Simulation summary

Ta2AuAl in P4/mmm; WC; D(E) averaged from about 0.2 eV below to about 0.2 eV above E$_{F}$ 0.530 states/eV per atom; average Fermi velocity 4.119 10⁵ m/s
Ni$_{2}$Sb$_{2}$Sm in P4/nmm, tetragonal; r²SCAN (remark: not the ground state); D(E) averaged from about 0.2 eV below to about 0.2 eV above E$_{F}$ 1.122 states/eV per atom; DOS spin polarization near E$_{F}$ 49.93 %; largest on-site spin moment 5.336 μB